Calculated properties

Crystal & Space group & System & Theory & Result \\
\hline
Bi$_2$PbO$_4$ & I4/mmm, #139 & - & r²SCAN+rVV10 & magnetic moment per atom 0.00 μ_B/atom \\
Al$_2$CuNiSi$_2$ & R3m, #160 & - & r2SCAN & ΔE$_f$ -0.34 eV atom⁻¹ \\
RhLaO$_3$ & Pnma, #62 & - & r2SCAN & off-diagonal share of κ$_{lat}$ at 300 K with the r2SCAN meta-GGA 6 %; mean fractional phonon linewidth ⟨Γ/ω⟩ at T = 300 K from r²SCAN 2.1 %; r2SCAN-BTE phonon thermal conductivity at 300 K, maximised over all directions 6.41 W/m·K; Λ$_{50}$ at 300 K (phonon BTE, r2SCAN) 30.5 nm; direction-averaged phonon thermal conductivity of the isotopically pure crystal at 300 K from the Boltzmann transport equation with r2SCAN 6.16 W/m·K; four-phonon scattering fraction for heat-carrying modes at 300 K from the Boltzmann transport equation with r2SCAN 7 % \\
Pb$_2$MoZr$_6$ & P$\bar{6}$2m, #189 & - & PBE & magnetic moment per atom 0.00 μ_B/atom \\
BaMg2NiH8 & R-3m & - & r²SCAN+rVV10 & maximum magnetic moment on an individual atom 0.91 Bohr magnetons; saturation magnetic polarisation J$_s$ 0.00 T; energy change from FM to the most stable non-FM ordering -118.2 meV per magnetic atom \\
Zn$_{17}$Pb$_3$S$_{17}$ & P3m1, #156 & wavelength: 555, thickness: 200 & r2SCAN & b* -1; C*$_{ab}$ 1; solar absorptance of a flat surface 75 %; visible light transmission (VLT) at 200 nm film thickness 4 %; width of the photon-energy range with indefinite permittivity 0.41 eV; reflectance difference between polarizations at 555 nm 21 points \\
ReTa$_4$P$_5$ & I4/m, #87 & - & r²SCAN, for the best-conducting or the mean polarisation & first plasmon energy E$_p$ (best-conducting or mean polarisation) 22.41 eV \\
PbIrRbH$_6$ & R3m, #160 & - & r2SCAN & crystallographic density D$_x$ 6.01 g cm⁻³; cohesion energy 2.95 eV atom⁻¹ \\